DFT results

tetragonal H4Ni7Rh4 (space group I4/mmm) by DFT-r2SCAN -> ρ 9.89 g cm⁻³, energy above the convex hull of competing phases 37 meV per atom, cohesive energy of the solid 4.22 eV atom⁻¹, total DOS at the Fermi energy 0.79 per eV per atom
Ce2Ir5B2 (space group R-3m) by DFT-PBE -> ρ 15.13 g cm⁻³, energy above the convex hull of competing phases -42 meV per atom, cohesive energy of the solid 7.18 eV atom⁻¹, total DOS at the Fermi energy 0.83 per eV per atom
orthorhombic FeRbTe2 (space group Cccm) by r2SCAN+rVV10 -> ρ 4.90 g cm⁻³, cohesive energy of the solid 3.30 eV atom⁻¹
CsFeO2 (space group Fd-3m) by r2SCAN+U+rVV10 -> ρ 4.77 g cm⁻³, energy above the convex hull of competing phases 29 meV per atom
triclinic CrMnO4 (space group P1) by r2SCAN+U -> ρ 4.94 g cm⁻³, energy above the convex hull of competing phases 53 meV per atom
tetragonal Gd2Ge2HMg (space group P4/mbm) by DFT-r2SCAN -> ρ 7.17 g cm⁻³, cohesive energy of the solid 4.08 eV atom⁻¹, total DOS at the Fermi energy 0.15 per eV per atom
triclinic ClF5I2Si (space group P1) by r2SCAN+D4 -> ρ 3.28 g cm⁻³
orthorhombic F5GeO2P (space group I2_12_12_1) by DFT-r2SCAN -> ρ 3.20 g cm⁻³, cohesive energy of the solid 4.42 eV atom⁻¹
Ba2NiTcO6 (space group R-3m) by r2SCAN+U -> ρ 6.49 g cm⁻³, energy above the convex hull of competing phases 17 meV per atom
rhombohedral H3HoO3 (space group R3) by r2SCAN+rVV10 -> ρ 4.11 g cm⁻³, energy above the convex hull of competing phases 122 meV per atom; vs observed: H3HoO3 (P63/m): density = 6.02 g/cm³
monoclinic AlCoGd2O6 (space group P2_1/c) by DFT-PBE -> ρ 7.72 g cm⁻³, energy above the convex hull of competing phases 29 meV per atom, cohesive energy of the solid 6.18 eV atom⁻¹
monoclinic CrNaO4Tc (space group Cm) by r2SCAN+U -> ρ 4.63 g cm⁻³, energy above the convex hull of competing phases 24 meV per atom